First-principles data

Crystal	Symmetry	System	observed	Theory	Remark	Result
MgCu2SiS4	Pmn21	-3.6% biaxial strain in the (010) plane	unstrained MgCu2SiS4 (orthorhombic, Pmn21): band gap = 3.2 eV	HSE	-	calculated Eg (direct) 3.284 eV
Pd3PtSr2	R-3m, rhombohedral	biaxially strained by +0.8% in the (10-10) plane	-	HSE	-	calculated energy gap 0.00 eV
CN5Nb6	P-6m2, hexagonal	-	-	r²SCAN	-	cell volume per atom 11.0 Å³/atom
AsMgZr3	Pm-3m, cubic	-	-	WC	-	electronic density of states near the Fermi level (within about 0.2 eV) 0.745 states/eV per atom
MnNi5	Cmmm	-	-	DFT-LDA	-	electronic density of states near the Fermi level (within about 0.2 eV) 1.132 states/eV per atom; near-EF spin polarization -45.37 %; max. atomic spin moment ms 3.431 μB
ordered Sn0.375Si0.625	I-42m, tetragonal	-	-	HSE	without LO-TO splitting	highest-frequency Γ mode without LO–TO splitting 463 1/cm
Cu3S4Zr	P-43m, cubic	-	-	GGA-PBEsol	without LO-TO splitting	highest-frequency Γ mode without LO–TO splitting 409 1/cm
Al4Cu5Hf	P4/mmm, tetragonal	-	-	GGA-PBEsol	without LO-TO splitting	highest-frequency Γ mode without LO–TO splitting 332 1/cm